First-principles data

compound & space group & case & functional & remark & result \\
\hline
gaseous Fe(CO)2(NO) & - & name: dicarbonyl(nitrosyl)iron & r2SCAN-D4//ωB97X-D3(BJ) & not checked against measurements; a ground state's spin is unsure; not a one-electron transition, so may not be a spectrum's first strong band & anion vertical detachment energy 2.15 eV \\
quartz (silica) & P3$_{2}$21 & zirconium–phosphorus complex (Zr$_\text{Si}$–P$_\text{Si}$), charge +1, atom: Zr with 4 O at 1.91 to 2.03 Å, part of the defect & r2SCAN & - & Bader charge of Zr (ground state) 2.64 e \\
SiI3 adsorbed on Ni-terminated δ-Ni2Si(100) (axes b < a < c) & - & - & rev-vdW-DF2 & this method missed its lab check; some starts fell apart, so it may be short-lived & formation energy (against HI(g), SiH4(g) and H2(g)) -4.83 eV \\
amorphous InGaZnO$_{4}$ cooled from the melt at 270 K/ps & - & O atom (neighbours Ga at 1.91 Å (which has 4 O), Zn at 1.97 Å (4 O), Zn at 2.05 Å (5 O), In at 2.63 Å (6 O); 1.75 Å from the defect) at an O vacancy (charge +2; the missing O was bonded to 1 In, 1 Ga and 1 Zn; nearest metals Ga at 1.7 Å, Zn at 2.4 Å, In at 2.9 Å, Zn at 3.1 Å and In at 3.6 Å), spectrum broadened by 1 eV, photon energies calibrated using the experimental ZnO peak & r2SCAN with half a core hole & not checked against measurements; a learned potential made the glass; the structure isn't a minimum in HSE06 & peak cross-section of the O K-edge absorption (1st of 2 peaks) 1.05 Mb; peak cross-section of the O K-edge absorption (2nd of 2 peaks) 0.63 Mb \\
beta-silicon nitride & P6$_{3}$/m & zinc incorporated on the silicon sublattice (Zn$_\text{Si}$), global-minimum configuration found for each charge state & r2SCAN & the supercell may bias an open shell's anisotropy; not checked against measurements & slope of the formation energy with tensile biaxial strain in the (001) plane (charge -1, Fermi level at the valence band top) -241 meV/%; slope of the formation energy with tensile strain under uniaxial stress along [100] (charge -1, Fermi level at the valence band top, minimum over orientations) -101 meV/%; slope of the formation energy with tensile strain under uniaxial stress along [100] (charge -1, Fermi level at the valence band top, maximum over orientations) -22 meV/% \\
bare rutile TiO2(110) & - & ligand transfer O* + Hacac → O-H* + acac*, which hands acac to a top Ti atom (originally bonded to 5 O), 1.15 nm² cell & rev-vdW-DF2//r2SCAN+rVV10 & not checked against measurements; sensitive to the slab's thickness & activation barrier (from the adsorbed state) 0.36 eV; transition-state energy (relative to the separated reactants) -1.02 eV; reverse barrier 0.85 eV; overall barrier (largest rise from any state to a later one) 0.36 eV \\
zinc-blende silicon carbide & - & germanium incorporated on the silicon sublattice (Ge$_\text{Si}$), uncharged defects, concentration 1×10^20 cm^-3 & r2SCAN + T-matrix and Boltzmann transport & this method missed its lab check & mean phonon-defect scattering rate (2 THz) 0.20 ns⁻¹; mean phonon-defect scattering rate (3 THz) 1.4 ns⁻¹; mean phonon-defect scattering rate (4 THz) 7.1 ns⁻¹; mean phonon-defect scattering rate (6 THz) 180 ns⁻¹; mean phonon-defect scattering rate (8 THz) 110 ns⁻¹; mean phonon-defect scattering rate (12 THz) 51 ns⁻¹ \\
short-circuited Mo/o-Hf$_{0.5}$Zr$_{0.5}$O$_{2}$/Mo heterostructure (polar Pca2_1 phase, all layers (001)-oriented) & - & single-domain cation-ordered film of 8 cation layers, sharp interfaces, bcc Mo electrodes strained to the film lattice, P relative to cubic fluorite & r2SCAN+rVV10 & not checked against measurements; the electrode is strained by up to 5.6% & out-of-plane polarization in the film's middle as a share of the bulk's 108 % \\
monoclinic zirconium dioxide & P2$_{1}$/c & nitrogen–carbon complex (N$_\text{O}$–C$_\text{O}$), global-minimum configuration found for each charge state & DD-r2SCAN & the supercell may bias an open shell's anisotropy; not checked against measurements & slope of the formation energy with tensile biaxial strain in the (001) plane (charge +2, Fermi level at the valence band top) -40 meV/%; slope of the formation energy with tensile strain under uniaxial stress along [100] (charge +2, Fermi level at the valence band top) 15 meV/% \\
Mo(NtBu)2(NMe2)2 adsorbed on hydroxylated monoclinic HfO2(-111), with 2.3 terminal OH and 2.3 bridging OH per nm² & - & molecularly adsorbed at 0.57 per nm² & r2SCAN+rVV10 & - & net Bader charge on the adsorbate 0.09 e; vacuum level shift on adsorption -0.71 eV \\
Cl-atom loss on electron ionization of gaseous IrCl(CO)$_{3}$ (products: Ir(CO)$_{3}$⁺ + Cl + 2 e⁻) & - & - & PBE0-D3(BJ)//ωB97X-D3(BJ) & not checked against measurements & thermochemical threshold energy at 0 K 11.70 eV \\
clean Mo(110) & - & reaction Hf(NMe2)4 → C8H23HfN4* + H* (by C-H scission; Hf(NMe2)4 = tetrakis(dimethylamido)hafnium) at a full inhibitor layer of pyridine (bound by pyridine → C5H4N* + ½ H2; 4.6 per nm²), 1.54 nm² slab cell, gas phase at 10 Pa & transition-state theory on optB88-vdW//r2SCAN+rVV10 & not checked against measurements; with estimated vibrations & Arrhenius activation energy of the reaction from the adsorbed state (250 °C) 2.04 eV; log10 of the rate constant of the reaction from the adsorbed state in s⁻¹ (250 °C) -10.6; log10 of the reaction probability per collision (250 °C) -22.3 \\
amorphous Al$_{2}$O$_{3}$ surface with an OH density of 7.2 nm⁻² & - & reaction O-H* + AlMe2(OiPr) → O-AlMe2* + iPrOH (AlMe2(OiPr) = isopropoxodimethylaluminium) at a full inhibitor layer of bis(dimethylamino)dimethylsilane (bound by SiMe2(NMe2)2 + H* → SiC4H12N* + C2H7N; 1.8 per nm²), less one molecule per cell,, 1.11 nm² slab cell, gas phase at 10 Pa & transition-state theory on HSE06-D3(BJ)//r2SCAN+rVV10 & not checked against measurements; one patch of a glass that a learned potential made; the slab has a lower form; with estimated vibrations & log10 of the net rate per site in s⁻¹, ignoring competing reactions (150 °C) 3.6; log10 of the net rate per site in s⁻¹, ignoring competing reactions (250 °C) 4.3; log10 of the net rate per site in s⁻¹, ignoring competing reactions (350 °C) 4.3 \\
clean (100) facet of TiN & - & ordered monolayer of the phosphonic acid C4H11O3P (R-PO(OH)2 → RPO3H* + ½ H2, R = butyl), 1-molecule cell, 3.74 molecules/nm² & BEEF-vdW on rev-vdW-DF2 geometries & this kind of calculation missed its lab check; such changes were mostly too negative & change in work function on coating 0.53 eV \\
otherwise unpassivated Ge(001)-(2×1) & - & reaction SiH2* → SiH* + H* (decomposition of an adsorbed fragment; the group's H moves to a surface Ge atom that is two bonds from its site) bridging the two atoms of one dimer (Ge and Sn), 2.56 nm² surface cell & HSE06-D3(BJ)//r2SCAN+rVV10 & r2SCAN+rVV10 missed its lab check on barriers; the surface rearranged as it relaxed & activation barrier (from the start of the path) 1.26 eV; reverse barrier 0.77 eV; overall barrier (largest rise from any state to a later one) 1.30 eV \\
the gas-phase dissociative ionization e⁻ + Ta(NtBu)Cl → Ta(NtBu)⁺ + Cl + 2 e⁻ & - & - & PBE0-D3(BJ)//ωB97X-D3(BJ) & not checked against measurements; a ground state's spin is unsure & thermochemical threshold energy at 0 K 11.36 eV \\
CH$_{3}$CNHCH$_{2}$ adsorbate on the Ni/Si-terminated NiSi(111) facet & - & - & RPBE//rev-vdW-DF2 & the same calculation in rev-vdW-DF2 missed its lab check & formation energy (against CH4(g), NH3(g) and H2(g)) 3.60 eV \\
amorphous 3:1:1 indium-gallium-zinc oxide & - & O atom (neighbours Ga at 1.94 Å (which has 4 O), In at 2.07 Å (4 O), In at 2.19 Å (6 O), In at 2.30 Å (6 O)), defect-free quenched configuration #2, spectral broadening 1 eV, measured ZnO peak used as the energy calibration standard & r2SCAN with half a core hole & not checked against measurements; a learned potential made the glass & peak cross-section of the O K-edge absorption (1st of 2 peaks) 0.98 Mb; peak cross-section of the O K-edge absorption (2nd of 2 peaks) 1.04 Mb \\
Si(111) terminated with one H per outermost Si atom & - & etch step (*Si)2Si(OH)2 + HF(g) → (*Si)SiF(OH)2 + *SiH (HF breaking the Si-Si back bond; once the site has reacted with 1 H2O), 1.15 nm² surface cell & r2SCAN+rVV10 & not checked against measurements & adsorption energy before reaction (negative if bound) -0.53 eV; reaction energy (from the separated reactants to the product) -1.22 eV \\
reaction PH$_{2}$F⁺(g) → PHF(g) + H⁺(g) & - & - & ωB97M-V//ωB97X-D3(BJ) & not checked against measurements & dissociation energy at 0 K 6.78 eV \\
F-covered AlN(10$\bar{1}$0) at a coverage of 2.2 F atoms/nm², starting from the clean surface & - & 0.93 nm² surface cell & r2SCAN+rVV10 & - & highest occupied level of the slab's upper half (relative to vacuum) -6.98 eV; lowest unoccupied level of the slab's upper half (relative to vacuum) -5.77 eV \\
amorphous Ga-Zn-O with Ga:Zn = 1:1 & - & O vacancy (charge +1; the missing O was bonded to 2 Ga and 1 Zn; nearest metals Ga at 1.8 Å, Zn at 2.2 Å, Ga at 2.9 Å, Zn at 2.9 Å and Ga at 3.2 Å) & HSE06 & not checked against measurements; a learned potential made the glass & energy relative to the mean of the two neighbouring charge states (positive if this form is never stable) 0.62 eV \\
CH2CN adsorbed on Si-terminated CoSi2(111) & - & - & rev-vdW-DF2 & - & shortest bond from adsorbate C to surface Si 2.02 Å; shortest bond from adsorbate C to surface Co 1.94 Å; shortest bond from adsorbate N to surface Si 1.78 Å; shortest bond from adsorbate N to surface Co 2.15 Å; C-H bond length within the adsorbate 1.10 Å; C-C bond length within the adsorbate 1.43 Å \\
P at the Σ9 symmetric tilt grain boundary with [1$\bar{1}$0] tilt axis and (221) habit plane in fcc Cu & - & segregation site: most compressed Cu, boundary area per solute atom = 0.77 nm² & r2SCAN & this method missed its lab check & segregation energy from a substitutional site in bulk Cu (negative if bound) 0.08 eV \\